{"compound": "InP (indium phosphide)", "space_group": "F-43m", "system": "Ge substituting for P at the In core of a 30° Shockley partial, Burgers vector 1/6⟨112⟩, line along ⟨110⟩, glide plane (111), core structure: glide set, with its core atoms paired along the line, one defect per 16.7 Å of line", "method": "dielectric-dependent r2SCAN hybrid on r2SCAN geometries", "remark": "the same calculation in r2SCAN missed its lab check in Si; includes the potential of a charged line, which depends on the cell", "binding energy to the dislocation, positive if they attract, Fermi level 65% of the way up the gap, charge +1 at the core and -1 in the bulk [eV]": 0.40}
{"compound": "SiC (silicon carbide)", "space_group": "P6_3mc", "system": "magnesium on the silicon sublattice at the Si core of a vacancy-type Frank partial, 4H polytype, b = 1/4[0001], ξ along ⟨11-20⟩, faulted (0001) plane, lowest-energy core among those searched, 12.3 Å line length per defect", "method": "dielectric-dependent r2SCAN hybrid on r2SCAN geometries", "remark": "the same calculation in r2SCAN missed its lab check in Si; the clean core has a lower form, which was corrected for; the core shifts or is rebuilt, so it depends on the defects' spacing", "defect–dislocation interaction energy at EF = Eg/2 above the VBM, attraction counted as positive, charge 0 at the core and -2 in bulk [eV]": 2.83}